Simulation summary

With r2SCAN meta-GGA, we obtain for a substitutional oxygen impurity at the nitrogen site (site 2 of 2) in delta3-MoN (12.5% O-doped) a N(E) within ~0.4 eV of EF of 0.333 states/eV per atom.
With DFT-LDA, we obtain for a substitutional carbon impurity at the nitrogen site in Hf2NP (R-3m) (25% C-doped) a N(E) within ~0.4 eV of EF of 0.265 states/eV per atom.